Relaxed structures from a DFT study of the reaction Co(CO)3(NO) → Co(CO)2(NO)* + CO (neutral ligand's displacement) on hydroxylated α-Al2O3(0001), with 15.3 bridging OH per nm²

They can include metastable forms and reference structures, such as a clean host or a free molecule. Learned potentials proposed many of the starting structures, and made any amorphous part.

A slab (Al49C2CoH21NO87), relaxed in r2SCAN+rVV10 with the first 35 atoms held:
161
Lattice="12.5758 0 0 -6.2879 10.891 0 0 0 27.5" pbc="T T F"
Al 0.001 0 6
Al 8.085 1.556 6
Al 3.594 3.112 6
Al -0.897 4.668 6
Al 7.187 6.224 6
Al 2.696 7.78 6
Al -1.796 9.335 6
O 11.002 0.59 6.137
O 1.299 1.069 6.137
O 3.871 1.453 6.137
O 6.511 2.146 6.137
O 9.383 2.625 6.137
O -0.621 3.009 6.137
O 2.019 3.702 6.137
O 4.892 4.181 6.137
O 7.464 4.565 6.137
O -2.472 5.258 6.137
O 0.401 5.737 6.137
O 2.972 6.121 6.137
O 5.612 6.814 6.137
O -4.091 7.293 6.137
O -1.519 7.677 6.137
O 1.121 8.369 6.137
O 3.994 8.848 6.137
O 6.565 9.233 6.137
O -3.37 9.925 6.137
O -0.498 10.404 6.137
O 2.074 10.789 6.137
Al 5.391 1.038 7.002
Al 0.899 2.594 7.002
Al 8.984 4.149 7.002
Al 4.492 5.705 7.002
Al 0.001 7.261 7.002
Al -4.491 8.817 7.002
Al 3.594 10.373 7.002
Al 2.695 0.518 7.281
Al 10.78 2.074 7.281
Al 6.29 3.631 7.28
Al 1.797 5.187 7.28
Al -2.695 6.743 7.28
Al 5.39 8.299 7.281
Al 0.899 9.855 7.28
O 4.275 0.067 8.28
O 6.789 0.559 8.277
O 9.599 0.932 8.278
O -0.215 1.622 8.28
O 2.297 2.119 8.283
O 5.108 2.491 8.28
O 7.87 3.176 8.279
O 10.383 3.67 8.276
O 0.618 4.044 8.282
O 3.377 4.731 8.284
O 5.888 5.225 8.28
O 8.699 5.6 8.277
O -1.115 6.289 8.277
O 1.4 6.781 8.277
O 4.206 7.154 8.28
O 6.969 7.844 8.28
O -3.093 8.339 8.277
O -0.285 8.712 8.277
O 2.48 9.401 8.278
O 4.992 9.893 8.278
O -4.775 10.269 8.278
Al 3.597 3.11 9.149
Al -0.9 4.667 9.149
Al 2.694 7.78 9.149
Al 0.001 -0.001 9.152
Al 8.088 1.553 9.151
Al 7.189 6.221 9.151
Al -1.797 9.334 9.151
Al 5.392 1.036 9.61
Al 0.896 2.596 9.616
Al 8.981 4.147 9.611
Al 4.491 5.707 9.61
Al -0.006 7.266 9.608
Al -4.495 8.816 9.611
Al 3.592 10.372 9.613
O 8.361 0.118 10.462
O 11.187 0.476 10.466
O 1.114 0.966 10.465
O 3.868 1.677 10.457
O 6.698 2.033 10.462
O 9.2 2.517 10.465
O -0.622 3.233 10.464
O 2.209 3.599 10.493
O 4.698 4.08 10.484
O 7.462 4.787 10.459
O -2.291 5.144 10.465
O 0.205 5.631 10.453
O 2.97 6.33 10.472
O 5.797 6.7 10.465
O 8.298 7.186 10.464
O -1.523 7.9 10.461
O 1.308 8.259 10.456
O 3.808 8.737 10.464
O 6.564 9.456 10.464
O -3.188 9.812 10.464
O -0.685 10.298 10.464
Al 2.693 0.511 11.382
Al 10.782 2.071 11.392
Al 6.301 3.628 11.388
Al 1.769 5.198 11.373
Al -2.695 6.74 11.39
Al 5.394 8.295 11.392
Al 0.9 9.85 11.388
Al 12.553 0.017 11.726
Al 8.067 1.572 11.723
Al 3.586 3.111 11.719
Al -0.927 4.684 11.72
Al 7.167 6.244 11.722
Al 2.677 7.801 11.72
Al -1.819 9.352 11.723
O 6.936 0.443 12.605
H 4.83 0.592 12.636
O 9.606 1.096 12.566
O -0.425 1.539 12.626
O 2.46 1.999 12.611
O 5.127 2.645 12.553
O 7.664 3.094 12.622
O -2.045 3.554 12.61
O 0.627 4.225 12.564
O 6.04 5.109 12.601
H 3.983 5.279 12.595
O 8.706 5.764 12.564
O -1.321 6.208 12.62
O 1.526 6.673 12.558
H -0.572 6.829 12.634
O 4.214 7.309 12.559
O 6.762 7.762 12.626
O -2.948 8.223 12.603
O -0.278 8.879 12.566
O 2.27 9.315 12.626
O 5.135 9.775 12.603
O -4.768 10.442 12.57
O -2.219 10.877 12.62
H 0.328 2.151 12.664
H 8.416 3.708 12.657
O 3.224 4.664 12.696
H 7.514 8.377 12.657
H 3.022 9.93 12.657
H 7.311 0.168 13.445
H 2.861 1.669 13.419
H 6.414 4.834 13.442
H -2.58 7.95 13.447
H 5.498 9.501 13.449
H 9.776 1.333 13.477
H 5.343 2.801 13.472
H -1.671 3.278 13.45
H 0.761 4.485 13.48
H 8.872 5.994 13.478
H 1.767 6.473 13.467
H 4.381 7.505 13.482
H -0.11 9.123 13.476
H -4.617 10.697 13.481
Co 3.039 4.737 14.769
C 2.163 3.283 15.225
C 4.681 4.416 15.292
N 2.436 6.084 15.467
O 1.631 2.366 15.67
O 5.722 4.207 15.737
O 2.07 6.887 16.228

A slab (Al49C2CoH21NO87, net moment 2 μB), relaxed in r2SCAN+rVV10 with the first 35 atoms held:
161
Lattice="12.5758 0 0 -6.2879 10.891 0 0 0 27.5" pbc="T T F"
Al 0.001 0 6
Al 8.085 1.556 6
Al 3.594 3.112 6
Al -0.897 4.668 6
Al 7.187 6.224 6
Al 2.696 7.78 6
Al -1.796 9.335 6
O 11.002 0.59 6.137
O 1.299 1.069 6.137
O 3.871 1.453 6.137
O 6.511 2.146 6.137
O 9.383 2.625 6.137
O -0.621 3.009 6.137
O 2.019 3.702 6.137
O 4.892 4.181 6.137
O 7.464 4.565 6.137
O -2.472 5.258 6.137
O 0.401 5.737 6.137
O 2.972 6.121 6.137
O 5.612 6.814 6.137
O -4.091 7.293 6.137
O -1.519 7.677 6.137
O 1.121 8.369 6.137
O 3.994 8.848 6.137
O 6.565 9.233 6.137
O -3.37 9.925 6.137
O -0.498 10.404 6.137
O 2.074 10.789 6.137
Al 5.391 1.038 7.002
Al 0.899 2.594 7.002
Al 8.984 4.149 7.002
Al 4.492 5.705 7.002
Al 0.001 7.261 7.002
Al -4.491 8.817 7.002
Al 3.594 10.373 7.002
Al 2.695 0.518 7.282
Al 10.78 2.074 7.281
Al 6.29 3.631 7.28
Al 1.797 5.187 7.28
Al -2.695 6.743 7.28
Al 5.39 8.299 7.282
Al 0.899 9.855 7.28
O 4.275 0.066 8.28
O 6.789 0.558 8.276
O 9.599 0.932 8.278
O -0.214 1.622 8.282
O 2.297 2.119 8.283
O 5.107 2.49 8.279
O 7.87 3.176 8.279
O 10.383 3.67 8.277
O 0.618 4.044 8.282
O 3.376 4.731 8.282
O 5.889 5.225 8.28
O 8.699 5.6 8.277
O -1.115 6.289 8.277
O 1.4 6.782 8.277
O 4.206 7.154 8.28
O 6.969 7.844 8.281
O -3.094 8.339 8.277
O -0.285 8.712 8.277
O 2.48 9.401 8.278
O 4.993 9.894 8.278
O -4.776 10.269 8.279
Al 3.598 3.11 9.145
Al -0.899 4.667 9.147
Al 2.694 7.781 9.15
Al 8.088 1.553 9.151
Al 7.189 6.222 9.153
Al -1.798 9.334 9.151
Al -6.287 10.89 9.155
Al 5.392 1.035 9.61
Al 0.896 2.595 9.616
Al 8.981 4.147 9.611
Al 4.491 5.708 9.607
Al -0.006 7.267 9.607
Al -4.497 8.817 9.614
Al 3.593 10.371 9.614
O 8.361 0.119 10.461
O 11.188 0.478 10.467
O 1.115 0.967 10.47
O 3.864 1.675 10.455
O 6.7 2.033 10.458
O 9.201 2.518 10.465
O -0.62 3.234 10.467
O 2.206 3.598 10.494
O 4.701 4.078 10.475
O 7.461 4.788 10.46
O -2.29 5.144 10.464
O 0.206 5.633 10.453
O 2.97 6.329 10.472
O 5.794 6.699 10.47
O 8.298 7.185 10.464
O -1.523 7.9 10.461
O 1.308 8.257 10.456
O 3.808 8.737 10.463
O 6.563 9.456 10.467
O -3.188 9.812 10.466
O -0.685 10.298 10.464
Al 2.693 0.511 11.389
Al 10.782 2.071 11.394
Al 6.302 3.626 11.383
Al 1.77 5.199 11.372
Al -2.696 6.74 11.389
Al 5.391 8.294 11.402
Al 0.901 9.851 11.388
Al 12.552 0.016 11.729
Al 8.067 1.572 11.723
Al 3.59 3.105 11.709
Al -0.927 4.684 11.716
Al 7.166 6.244 11.725
Al 2.678 7.802 11.72
Al -1.819 9.352 11.723
O 5.132 2.639 12.538
H 3.999 5.288 12.546
O 6.935 0.444 12.604
H 4.832 0.591 12.637
O 9.606 1.098 12.567
O -0.425 1.539 12.629
O 2.464 2.01 12.623
O 7.663 3.096 12.621
O -2.042 3.555 12.61
O 0.628 4.235 12.577
O 6.034 5.108 12.602
O 8.705 5.763 12.565
O -1.32 6.208 12.619
O 1.533 6.668 12.568
H -0.575 6.833 12.632
O 4.211 7.317 12.57
O 6.764 7.762 12.626
O -2.947 8.222 12.604
O -0.277 8.877 12.564
O 2.267 9.317 12.62
O 5.133 9.777 12.604
O -4.767 10.444 12.572
O -2.218 10.878 12.621
H 0.328 2.15 12.676
H 8.417 3.709 12.655
O 3.245 4.669 12.67
H 7.515 8.378 12.657
H 3.02 9.93 12.66
H 7.305 0.171 13.447
H 2.868 1.695 13.436
H 6.398 4.828 13.445
H -2.58 7.95 13.448
H 9.777 1.326 13.48
H 5.336 2.793 13.459
H -1.67 3.28 13.451
H 0.712 4.578 13.47
H 8.873 5.997 13.477
H 1.783 6.479 13.479
H 4.32 7.563 13.493
H -0.103 9.114 13.475
H 5.469 9.507 13.462
H -4.613 10.687 13.485
Co 3.209 4.667 14.716
C 1.94 3.532 15.323
C 4.624 3.906 15.447
N 2.82 6.273 15.396
O 3.335 7.349 15.45
O 1.208 2.751 15.73
O 5.519 3.464 16.021

A slab (Al49C2CoH21NO87), relaxed in r2SCAN+rVV10 with the first 35 atoms held:
161
Lattice="12.5758 0 0 -6.2879 10.891 0 0 0 27.5" pbc="T T F"
Al 0.001 0 6
Al 8.085 1.556 6
Al 3.594 3.112 6
Al -0.897 4.668 6
Al 7.187 6.224 6
Al 2.696 7.78 6
Al -1.796 9.335 6
O 11.002 0.59 6.137
O 1.299 1.069 6.137
O 3.871 1.453 6.137
O 6.511 2.146 6.137
O 9.383 2.625 6.137
O -0.621 3.009 6.137
O 2.019 3.702 6.137
O 4.892 4.181 6.137
O 7.464 4.565 6.137
O -2.472 5.258 6.137
O 0.401 5.737 6.137
O 2.972 6.121 6.137
O 5.612 6.814 6.137
O -4.091 7.293 6.137
O -1.519 7.677 6.137
O 1.121 8.369 6.137
O 3.994 8.848 6.137
O 6.565 9.233 6.137
O -3.37 9.925 6.137
O -0.498 10.404 6.137
O 2.074 10.789 6.137
Al 5.391 1.038 7.002
Al 0.899 2.594 7.002
Al 8.984 4.149 7.002
Al 4.492 5.705 7.002
Al 0.001 7.261 7.002
Al -4.491 8.817 7.002
Al 3.594 10.373 7.002
Al 2.695 0.518 7.281
Al 10.78 2.075 7.281
Al 6.29 3.631 7.28
Al 1.797 5.187 7.28
Al -2.695 6.743 7.28
Al 5.391 8.299 7.281
Al 0.899 9.855 7.28
O 4.276 0.066 8.28
O 6.789 0.559 8.277
O 9.598 0.932 8.278
O -0.215 1.622 8.28
O 2.297 2.118 8.281
O 5.107 2.491 8.279
O 7.869 3.176 8.28
O 10.382 3.67 8.276
O 0.617 4.045 8.282
O 3.377 4.732 8.282
O 5.889 5.225 8.28
O 8.699 5.6 8.277
O -1.115 6.289 8.278
O 1.401 6.781 8.278
O 4.206 7.154 8.281
O 6.97 7.844 8.279
O -3.093 8.339 8.277
O -0.284 8.712 8.278
O 2.479 9.401 8.279
O 4.992 9.894 8.277
O -4.775 10.269 8.278
Al 3.597 3.111 9.145
Al -0.9 4.666 9.149
Al 0.001 -0.001 9.152
Al 8.087 1.554 9.152
Al 7.189 6.222 9.152
Al 2.694 7.781 9.15
Al -1.797 9.334 9.152
Al 5.391 1.035 9.611
Al 0.896 2.595 9.615
Al 8.98 4.148 9.612
Al 4.492 5.707 9.608
Al -0.006 7.266 9.609
Al -4.494 8.816 9.612
Al 3.591 10.373 9.612
O 8.36 0.119 10.463
O 11.186 0.477 10.467
O 1.113 0.965 10.465
O 3.867 1.675 10.457
O 6.696 2.033 10.465
O 9.198 2.518 10.466
O -0.624 3.232 10.461
O 2.212 3.601 10.482
O 4.7 4.08 10.48
O 7.461 4.787 10.462
O -2.29 5.144 10.465
O 0.207 5.633 10.456
O 2.974 6.33 10.475
O 5.796 6.7 10.465
O 8.299 7.185 10.463
O -1.523 7.9 10.462
O 1.308 8.255 10.462
O 3.808 8.739 10.463
O 6.564 9.457 10.461
O -3.187 9.812 10.464
O -0.684 10.297 10.465
Al 2.693 0.511 11.387
Al 10.782 2.071 11.391
Al 6.298 3.627 11.392
Al 1.77 5.196 11.372
Al -2.694 6.74 11.391
Al 5.395 8.296 11.386
Al 0.9 9.851 11.391
Al 12.553 0.018 11.726
Al 8.065 1.573 11.725
Al 3.585 3.106 11.707
Al -0.925 4.685 11.722
Al 7.167 6.244 11.723
Al 2.678 7.801 11.722
Al -1.818 9.354 11.724
O 0.632 4.215 12.547
O 6.935 0.443 12.605
O 9.606 1.097 12.567
O -0.423 1.54 12.625
O 2.444 2.007 12.597
H 0.332 2.153 12.649
O 5.12 2.648 12.559
O 7.663 3.096 12.625
O -2.044 3.554 12.608
O 6.033 5.112 12.6
H 3.977 5.28 12.59
O 8.705 5.765 12.566
O -1.322 6.207 12.621
O 1.545 6.663 12.581
H -0.573 6.825 12.648
O 4.217 7.319 12.566
O 6.763 7.764 12.62
O -2.947 8.223 12.604
O -0.277 8.877 12.566
O 2.272 9.316 12.627
O 5.139 9.775 12.607
O -4.768 10.437 12.565
O -2.223 10.877 12.622
H 4.819 0.599 12.653
H 8.415 3.712 12.654
O 3.226 4.657 12.69
H 7.517 8.377 12.651
H 3.022 9.934 12.656
H 7.302 0.172 13.449
H 2.798 1.728 13.444
H 6.39 4.843 13.45
H -2.579 7.951 13.448
H 5.515 9.499 13.446
H 9.777 1.335 13.478
H 5.279 2.87 13.477
H -1.674 3.284 13.452
H 0.798 4.419 13.47
H 8.872 6.003 13.478
H 1.84 6.428 13.466
H 4.386 7.595 13.467
H -0.109 9.113 13.478
H -4.591 10.658 13.479
Co 3.178 4.485 14.764
C 4.334 5.727 15.226
N 3.501 3.024 15.415
C 1.687 5.126 15.434
O 5.049 6.517 15.657
O 3.702 2.14 16.146
O 0.81 5.504 16.077

A slab (Al49C2CoH21NO87, net moment 2 μB), relaxed in r2SCAN+rVV10 with the first 35 atoms held:
161
Lattice="12.5758 0 0 -6.2879 10.891 0 0 0 27.5" pbc="T T F"
Al 0.001 0 6
Al 8.085 1.556 6
Al 3.594 3.112 6
Al -0.897 4.668 6
Al 7.187 6.224 6
Al 2.696 7.78 6
Al -1.796 9.335 6
O 11.002 0.59 6.137
O 1.299 1.069 6.137
O 3.871 1.453 6.137
O 6.511 2.146 6.137
O 9.383 2.625 6.137
O -0.621 3.009 6.137
O 2.019 3.702 6.137
O 4.892 4.181 6.137
O 7.464 4.565 6.137
O -2.472 5.258 6.137
O 0.401 5.737 6.137
O 2.972 6.121 6.137
O 5.612 6.814 6.137
O -4.091 7.293 6.137
O -1.519 7.677 6.137
O 1.121 8.369 6.137
O 3.994 8.848 6.137
O 6.565 9.233 6.137
O -3.37 9.925 6.137
O -0.498 10.404 6.137
O 2.074 10.789 6.137
Al 5.391 1.038 7.002
Al 0.899 2.594 7.002
Al 8.984 4.149 7.002
Al 4.492 5.705 7.002
Al 0.001 7.261 7.002
Al -4.491 8.817 7.002
Al 3.594 10.373 7.002
Al 2.695 0.518 7.281
Al 10.78 2.074 7.281
Al 6.29 3.631 7.28
Al 1.797 5.187 7.28
Al -2.695 6.743 7.28
Al 5.391 8.299 7.282
Al 0.899 9.855 7.28
O 4.276 0.066 8.279
O 6.789 0.558 8.276
O 9.598 0.932 8.278
O -0.215 1.622 8.281
O 2.296 2.119 8.281
O 5.107 2.491 8.279
O 7.87 3.177 8.279
O 10.383 3.67 8.276
O 0.618 4.045 8.282
O 3.377 4.732 8.283
O 5.889 5.225 8.28
O 8.699 5.6 8.278
O -1.115 6.289 8.277
O 1.401 6.782 8.278
O 4.206 7.154 8.281
O 6.969 7.844 8.28
O -3.093 8.338 8.277
O -0.284 8.712 8.278
O 2.479 9.4 8.278
O 4.992 9.894 8.278
O -4.775 10.269 8.278
Al 3.597 3.11 9.145
Al -0.9 4.667 9.147
Al 2.695 7.781 9.15
Al 0.002 -0.001 9.153
Al 8.087 1.554 9.151
Al 7.189 6.222 9.154
Al -1.798 9.335 9.151
Al 5.392 1.036 9.611
Al 0.897 2.594 9.615
Al 8.979 4.148 9.612
Al 4.492 5.705 9.609
Al -0.006 7.268 9.607
Al -4.494 8.816 9.612
Al 3.592 10.373 9.612
O 8.361 0.118 10.463
O 11.187 0.477 10.467
O 1.114 0.966 10.468
O 3.862 1.673 10.452
O 6.702 2.034 10.457
O 9.202 2.518 10.464
O -0.622 3.234 10.463
O 2.21 3.6 10.487
O 4.7 4.078 10.48
O 7.461 4.787 10.463
O -2.29 5.145 10.464
O 0.207 5.635 10.455
O 2.972 6.329 10.476
O 5.796 6.698 10.467
O 8.298 7.185 10.465
O -1.523 7.9 10.462
O 1.307 8.255 10.464
O 3.807 8.738 10.461
O 6.564 9.457 10.462
O -3.187 9.812 10.464
O -0.683 10.298 10.464
Al 2.694 0.511 11.392
Al 10.782 2.071 11.393
Al 6.301 3.627 11.393
Al 1.768 5.195 11.366
Al -2.696 6.741 11.391
Al 5.396 8.296 11.386
Al 0.9 9.852 11.392
Al 12.553 0.018 11.727
Al 8.067 1.573 11.721
Al 3.594 3.1 11.709
Al -0.929 4.685 11.717
Al 7.166 6.242 11.729
Al 2.678 7.803 11.721
Al -1.819 9.352 11.722
O 5.134 2.653 12.533
O 6.932 0.448 12.603
H 4.823 0.591 12.643
O 9.606 1.097 12.567
O -0.423 1.541 12.627
O 2.451 2.012 12.605
O 7.667 3.095 12.622
O -2.044 3.555 12.608
O 0.629 4.223 12.557
O 6.033 5.113 12.607
H 3.973 5.301 12.575
O 8.708 5.765 12.566
O -1.32 6.207 12.621
O 1.55 6.661 12.589
H -0.575 6.83 12.643
O 4.217 7.319 12.563
O 6.763 7.765 12.622
O -2.947 8.223 12.604
O -0.277 8.878 12.568
O 2.27 9.317 12.626
O 5.137 9.775 12.605
O -4.768 10.44 12.568
O -2.223 10.875 12.619
H 0.332 2.153 12.656
H 8.42 3.709 12.656
O 3.237 4.658 12.686
H 7.516 8.379 12.652
H 3.02 9.936 12.659
H -2.583 7.953 13.449
H 5.504 9.503 13.45
H 7.289 0.187 13.455
H 9.772 1.335 13.478
H 2.786 1.752 13.467
H 5.369 2.651 13.463
H -1.675 3.285 13.452
H 0.739 4.505 13.467
H 6.378 4.815 13.453
H 8.877 5.992 13.479
H 1.855 6.447 13.477
H 4.385 7.598 13.463
H -0.115 9.127 13.477
H -4.592 10.665 13.482
Co 3.167 4.549 14.711
C 3.955 6.012 15.326
O 4.851 2.465 15.409
N 3.781 3.001 15.365
C 1.596 4.726 15.568
O 4.482 6.926 15.785
O 0.655 4.85 16.212

A slab (Al49C2CoH21NO87), relaxed in r2SCAN+rVV10 with the first 35 atoms held:
161
Lattice="12.5758 0 0 -6.2879 10.891 0 0 0 27.5" pbc="T T F"
Al 0.001 0 6
Al 8.085 1.556 6
Al 3.594 3.112 6
Al -0.897 4.668 6
Al 7.187 6.224 6
Al 2.696 7.78 6
Al -1.796 9.335 6
O 11.002 0.59 6.137
O 1.299 1.069 6.137
O 3.871 1.453 6.137
O 6.511 2.146 6.137
O 9.383 2.625 6.137
O -0.621 3.009 6.137
O 2.019 3.702 6.137
O 4.892 4.181 6.137
O 7.464 4.565 6.137
O -2.472 5.258 6.137
O 0.401 5.737 6.137
O 2.972 6.121 6.137
O 5.612 6.814 6.137
O -4.091 7.293 6.137
O -1.519 7.677 6.137
O 1.121 8.369 6.137
O 3.994 8.848 6.137
O 6.565 9.233 6.137
O -3.37 9.925 6.137
O -0.498 10.404 6.137
O 2.074 10.788 6.137
Al 5.39 1.038 7.002
Al 0.899 2.594 7.002
Al 8.984 4.149 7.002
Al 4.492 5.705 7.002
Al 0.001 7.261 7.002
Al -4.49 8.817 7.002
Al 3.594 10.373 7.002
Al 2.695 0.518 7.281
Al 10.78 2.074 7.281
Al 6.29 3.631 7.28
Al 1.797 5.187 7.281
Al -2.694 6.743 7.28
Al 5.391 8.299 7.281
Al 0.899 9.855 7.28
O 4.276 0.067 8.28
O 6.789 0.559 8.277
O 9.598 0.932 8.278
O -0.215 1.622 8.28
O 2.297 2.119 8.283
O 5.108 2.491 8.28
O 7.869 3.176 8.28
O 10.382 3.67 8.277
O 0.618 4.045 8.283
O 3.377 4.732 8.284
O 5.888 5.225 8.28
O 8.699 5.6 8.277
O -1.115 6.289 8.278
O 1.4 6.781 8.278
O 4.206 7.154 8.281
O 6.97 7.844 8.28
O -3.093 8.338 8.276
O -0.284 8.712 8.277
O 2.479 9.401 8.278
O 4.992 9.894 8.278
O -4.775 10.269 8.278
Al 3.598 3.111 9.149
Al -0.9 4.667 9.15
Al 2.694 7.781 9.149
Al 0.001 -0.001 9.152
Al 8.087 1.554 9.152
Al 7.189 6.221 9.151
Al -1.797 9.334 9.151
Al 5.392 1.035 9.611
Al 0.896 2.596 9.616
Al 8.98 4.148 9.612
Al 4.491 5.707 9.609
Al -0.006 7.266 9.609
Al -4.494 8.816 9.611
Al 3.592 10.373 9.613
O 8.36 0.119 10.463
O 11.187 0.477 10.467
O 1.113 0.965 10.464
O 3.868 1.677 10.458
O 6.696 2.034 10.465
O 9.198 2.518 10.466
O -0.623 3.233 10.463
O 2.21 3.6 10.49
O 4.699 4.08 10.483
O 7.461 4.787 10.461
O -2.29 5.144 10.466
O 0.206 5.632 10.456
O 2.971 6.33 10.475
O 5.796 6.7 10.465
O 8.299 7.185 10.463
O -1.522 7.9 10.462
O 1.308 8.259 10.458
O 3.808 8.738 10.463
O 6.563 9.456 10.461
O -3.187 9.812 10.462
O -0.684 10.298 10.464
Al 2.693 0.511 11.381
Al 10.782 2.071 11.392
Al 6.298 3.627 11.39
Al 1.77 5.198 11.377
Al -2.694 6.74 11.391
Al 5.395 8.296 11.388
Al 0.9 9.851 11.39
Al 12.553 0.018 11.726
Al 8.066 1.573 11.724
Al 3.584 3.108 11.717
Al -0.925 4.685 11.722
Al 7.167 6.244 11.721
Al 2.678 7.803 11.719
Al -1.819 9.353 11.723
O 6.936 0.443 12.605
O 9.606 1.097 12.567
O -0.423 1.54 12.626
O 2.448 1.999 12.601
O 5.121 2.648 12.563
O 7.664 3.096 12.626
O -2.045 3.554 12.609
O 0.63 4.22 12.56
O 6.038 5.109 12.602
H 3.977 5.288 12.587
O 8.705 5.765 12.567
O -1.321 6.208 12.622
O 1.536 6.672 12.568
H -0.573 6.828 12.641
O 4.217 7.315 12.561
O 6.763 7.764 12.621
O -2.948 8.223 12.603
O -0.278 8.879 12.567
O 2.271 9.317 12.626
O 5.138 9.774 12.606
O -4.767 10.436 12.564
O -2.223 10.877 12.619
H 4.821 0.596 12.651
H 0.332 2.151 12.656
H 8.417 3.71 12.655
O 3.23 4.661 12.692
H 7.516 8.377 12.651
H 3.022 9.934 12.656
H 7.304 0.171 13.448
H 2.823 1.674 13.423
H 6.418 4.841 13.442
H -2.58 7.953 13.448
H 5.513 9.495 13.445
H 9.777 1.335 13.478
H 5.299 2.865 13.478
H -1.672 3.281 13.451
H 0.77 4.447 13.482
H 8.867 6.007 13.479
H 1.789 6.472 13.475
H 4.377 7.559 13.473
H -0.116 9.126 13.477
H -4.591 10.657 13.478
Co 3.029 4.702 14.764
C 4.5 5.54 15.246
C 3.289 3.061 15.322
N 1.682 5.344 15.424
O 5.419 6.066 15.693
O 3.435 2.032 15.818
O 0.861 5.731 16.156

A slab (Al49C2CoH21NO87, net moment 2 μB), relaxed in r2SCAN+rVV10 with the first 35 atoms held:
161
Lattice="12.5758 0 0 -6.2879 10.891 0 0 0 27.5" pbc="T T F"
Al 0.001 0 6
Al 8.085 1.556 6
Al 3.594 3.112 6
Al -0.897 4.668 6
Al 7.187 6.224 6
Al 2.696 7.78 6
Al -1.796 9.335 6
O 11.002 0.59 6.137
O 1.299 1.069 6.137
O 3.871 1.453 6.137
O 6.511 2.146 6.137
O 9.383 2.625 6.137
O -0.621 3.009 6.137
O 2.019 3.702 6.137
O 4.892 4.181 6.137
O 7.464 4.565 6.137
O -2.472 5.258 6.137
O 0.401 5.737 6.137
O 2.972 6.121 6.137
O 5.612 6.814 6.137
O -4.091 7.293 6.137
O -1.519 7.677 6.137
O 1.121 8.369 6.137
O 3.994 8.848 6.137
O 6.565 9.233 6.137
O -3.37 9.925 6.137
O -0.498 10.404 6.137
O 2.074 10.788 6.137
Al 5.39 1.038 7.002
Al 0.899 2.594 7.002
Al 8.984 4.149 7.002
Al 4.492 5.705 7.002
Al 0.001 7.261 7.002
Al -4.49 8.817 7.002
Al 3.594 10.373 7.002
Al 2.695 0.518 7.281
Al 10.78 2.074 7.282
Al 6.291 3.631 7.28
Al 1.796 5.188 7.28
Al -2.695 6.743 7.28
Al 5.39 8.299 7.282
Al 0.899 9.854 7.281
O 4.275 0.067 8.28
O 6.789 0.559 8.277
O 9.599 0.932 8.278
O -0.215 1.622 8.282
O 2.297 2.119 8.283
O 5.108 2.49 8.279
O 7.869 3.176 8.279
O 10.383 3.67 8.276
O 0.618 4.044 8.282
O 3.376 4.732 8.283
O 5.888 5.225 8.279
O 8.698 5.6 8.277
O -1.116 6.29 8.276
O 1.4 6.781 8.278
O 4.206 7.154 8.282
O 6.969 7.845 8.28
O -3.093 8.339 8.277
O -0.284 8.712 8.277
O 2.48 9.4 8.279
O 4.993 9.893 8.279
O -4.775 10.27 8.279
Al 3.598 3.111 9.142
Al -0.9 4.668 9.147
Al 8.088 1.553 9.152
Al 7.189 6.222 9.152
Al 2.694 7.78 9.153
Al -1.797 9.334 9.152
Al -6.287 10.89 9.154
Al 5.393 1.034 9.61
Al 0.895 2.596 9.616
Al 8.98 4.147 9.611
Al 4.491 5.708 9.61
Al -0.005 7.267 9.609
Al -4.495 8.816 9.612
Al 3.592 10.371 9.614
O 8.361 0.118 10.463
O 11.188 0.477 10.469
O 1.115 0.969 10.47
O 3.865 1.676 10.455
O 6.697 2.033 10.463
O 9.199 2.517 10.464
O -0.622 3.232 10.466
O 2.205 3.598 10.494
O 4.701 4.079 10.475
O 7.461 4.787 10.46
O -2.291 5.144 10.462
O 0.204 5.63 10.45
O 2.971 6.329 10.474
O 5.796 6.701 10.467
O 8.298 7.186 10.464
O -1.523 7.9 10.461
O 1.309 8.259 10.457
O 3.809 8.737 10.468
O 6.565 9.458 10.465
O -3.188 9.813 10.466
O -0.684 10.297 10.465
Al 2.694 0.512 11.384
Al 10.78 2.071 11.394
Al 6.303 3.627 11.391
Al 1.767 5.2 11.377
Al -2.695 6.74 11.39
Al 5.395 8.296 11.394
Al 0.901 9.849 11.39
Al 12.554 0.02 11.729
Al 8.065 1.572 11.724
Al 3.592 3.109 11.7
Al -0.929 4.683 11.715
Al 7.166 6.243 11.723
Al 2.677 7.797 11.728
Al -1.818 9.353 11.724
O 5.126 2.645 12.55
O 6.934 0.442 12.603
H 4.833 0.593 12.64
O 9.605 1.096 12.567
O -0.425 1.54 12.63
O 2.47 2.014 12.632
O 7.666 3.095 12.622
O -2.048 3.555 12.606
O 0.621 4.23 12.58
O 6.039 5.109 12.603
H 3.974 5.285 12.615
O 8.706 5.766 12.564
O -1.321 6.208 12.617
O 1.532 6.668 12.559
H -0.573 6.83 12.629
O 4.217 7.309 12.568
O 6.764 7.763 12.625
O -2.948 8.224 12.604
O -0.278 8.877 12.565
O 2.27 9.315 12.628
O 5.139 9.775 12.607
O -4.765 10.448 12.57
O -2.218 10.881 12.619
H 0.323 2.158 12.674
H 8.42 3.707 12.654
O 3.223 4.657 12.683
H 7.519 8.374 12.656
H 3.021 9.932 12.659
H 7.298 0.172 13.449
H 2.902 1.67 13.421
H 6.414 4.84 13.445
H -2.583 7.951 13.449
H 9.773 1.334 13.479
H 5.28 2.857 13.472
H -1.68 3.288 13.451
H 0.699 4.575 13.474
H 8.871 5.991 13.479
H 1.704 6.454 13.486
H 4.378 7.536 13.484
H -0.105 9.103 13.478
H 5.505 9.501 13.451
H -4.603 10.686 13.483
Co 3.052 4.233 14.688
N 1.855 5.458 15.19
C 4.67 4.505 15.325
C 2.619 2.87 15.771
O 5.695 4.7 15.814
O 1.304 5.961 16.113
O 2.337 2.085 16.557
